Compound, Symmetry, Case, Theory, Remark, Result
CSi5N8, "I-4, tetragonal", -, GGA-PBEsol, doubtful, reciprocal of the direction-averaged inverse hole effective mass 1.408 m_e
Ge2SSe3, C2, +2.4% biaxial strain in the (001) plane, r2SCAN meta-GGA, doubtful, reciprocal of the direction-averaged inverse hole effective mass 1.295 m_e
hexagonal yttrium orthoaluminate, -, -1.6% uniaxial strain along [1-100], r2SCAN meta-GGA, -, reciprocal of the direction-averaged inverse hole effective mass 1.239 m_e; strain energy per atom 1.804 meV atom⁻¹; longitudinal stress in uniaxial tension (+) or compression (−) -2.900 GPa
YAlN2, "P3m1, trigonal", -, revPBE, -, reciprocal of the direction-averaged inverse hole effective mass 1.755 m_e
ordered InP0.8As0.2, "I-4, tetragonal", -, WC, -, reciprocal of the direction-averaged inverse hole effective mass 0.073 m_e
Pb3ZrTi2O9, "Pmm2, orthorhombic", -1% biaxial strain in the (001) plane, GLLB-SC, doubtful, reciprocal of the direction-averaged inverse hole effective mass 0.607 m_e
Sr2OS, "R-3m, rhombohedral", -, r2SCAN meta-GGA, -, reciprocal of the direction-averaged inverse hole effective mass 0.671 m_e
GaInBN3, "Amm2, orthorhombic", -, DFT-LDA, doubtful, reciprocal of the direction-averaged inverse hole effective mass 0.421 m_e
ScInAlN3, "Cm, monoclinic", -, SCAN, doubtful, reciprocal of the direction-averaged inverse hole effective mass 1.279 m_e
Sc2PbZrO6, "R32, rhombohedral", -, GGA-PBE, -, reciprocal of the direction-averaged inverse hole effective mass 2.662 m_e
Pb3CdSSe3, "R3m, rhombohedral", -2% biaxial strain in the (0001) plane, GGA-PBE, -, reciprocal of the direction-averaged inverse hole effective mass 0.232 m_e; strain energy per atom 5.918 meV atom⁻¹; ⟨σ∥⟩ (tension positive) -1.695 GPa
InHF2, "P4/mmm, tetragonal", -, r2SCAN meta-GGA, -, reciprocal of the direction-averaged inverse hole effective mass 0.598 m_e
SrMgCl4, "P4/mmm, tetragonal", -, GGA-PBEsol, -, reciprocal of the direction-averaged inverse hole effective mass 0.969 m_e
HfSnO4, P21/m, -, GGA-PBE, doubtful, reciprocal of the direction-averaged inverse hole effective mass 2.251 m_e
In5GaP6, P31m, -, GGA-PBEsol, -, reciprocal of the direction-averaged inverse hole effective mass 0.159 m_e
AgCuBr2, P3m1, -, GGA-PBE, -, reciprocal of the direction-averaged inverse hole effective mass 0.527 m_e